gas-phase reaction Hf(CH3)2Cp2 + Si(NH2)4 → Hf(NHSi(NH2)3)(CH3)2Cp + CpH, second reactant: a molecular model of an amino group; surface modeled: silicon nitride by r²SCAN-D4//ωB97X-D3(BJ) (remark: not checked against measurements; the new group bends back onto the metal, which a surface may not allow) -> reaction enthalpy at 298 K 38.5 kJ/mol
gas-phase reaction Rh(CH2CHCH2)(CO)2 → Rh(CH2CHCH2)(CO) + CO by r²SCAN+rVV10//PBE0-D3(BJ) (remark: not checked against measurements) -> reaction enthalpy at 298 K 214.2 kJ/mol
the gas-phase reaction Ti(CH3)2Cp2 → TiCp2 + C2H6 by CCSD(T)//PBE0-D3(BJ) (remark: not checked against measurements) -> reaction enthalpy at 298 K 41.6 kJ/mol
the gas-phase reaction PBr3 + H2O → PBr2(OH) + HBr by CCSD(T)//PBE0-D3(BJ) (remark: not checked against measurements) -> reaction enthalpy at 298 K -15.0 kJ/mol
oxygen atom transfer between VOCl$_3$ and CO to give VCl$_3$ and CO$_2$ in the gas phase by r²SCAN-D4//ωB97X-D3(BJ) (remark: the same calculation in ωB97M-V missed its lab check on transition metals' reaction enthalpies) -> reaction enthalpy at 298 K 12.2 kJ/mol
gas-phase reaction WCl5 + SiH3NHSiH3 → W(N(SiH3)2)Cl4 + HCl, second reactant: a molecular model of an imide bridge; surface modeled: silicon nitride by r²SCAN-D4//ωB97X-D3(BJ) (remark: not checked against measurements; strong spin-orbit coupling is left out) -> reaction enthalpy at 298 K -8.1 kJ/mol
H + HfI$_4$ → HI + HfI$_3$ (abstraction, gas phase) by CCSD(T)//ωB97X-D3(BJ) (remark: the same calculation in ωB97M-V missed its lab check on transition metals' reaction enthalpies; strong spin-orbit coupling is left out) -> reaction enthalpy at 298 K 60.1 kJ/mol
gas-phase reaction MoOCl4 + Si(OSiH3)3 → MoCl4 + Si(O)(OSiH3)3, second reactant: a molecular model of an E′ centre, which is a threefold Si with an unpaired electron; surface modeled: silica by CCSD(T)//ωB97X-D3(BJ) (remark: not checked against measurements; the pair has a much lower bound form, so the molecule may stay on the site instead) -> reaction enthalpy at 298 K -27.4 kJ/mol
gas-phase reaction WO(OtBu)4 → WO(OH)(OtBu)3 + Me2C=CH2 by ωB97M-V//PBE0-D3(BJ) (remark: not checked against measurements) -> reaction enthalpy at 298 K 68.1 kJ/mol, Gibbs energy of reaction at 298 K and 1 bar 7 kJ/mol, Gibbs energy of reaction at 500 K and 1 bar -35 kJ/mol, Gibbs energy of reaction at 700 K and 1 bar -77 kJ/mol
gas-phase reaction SbBr3 + NH3 → SbBr2(NH2) + HBr by r²SCAN-D4//PBE0-D3(BJ) (remark: not checked against measurements) -> reaction enthalpy at 298 K 80.5 kJ/mol
gas-phase reaction Rh(acac) + H$_2$O → RhH(acac)(OH), acac: acetylacetonate by CCSD(T)//ωB97X-D3(BJ) (remark: the same calculation in ωB97M-V missed its lab check on transition metals' reaction enthalpies; a ground state's spin is unsure) -> reaction enthalpy at 298 K -81.2 kJ/mol
gas-phase reaction CH3CH2OH + Si(O)(OSiH3)3 → CH2CH2OH + Si(OH)(OSiH3)3, second reactant: a molecular model of a non-bridging oxygen, which is an Si-O radical; surface modeled: silica by PBE0-D3(BJ)//ωB97X-D3(BJ) (remark: not checked against measurements) -> reaction enthalpy at 298 K -83.5 kJ/mol